Na2CaLuF8 in I-4m2 was studied in DFT-r2SCAN, where its magnetic moment equals 0.08 μB/atom.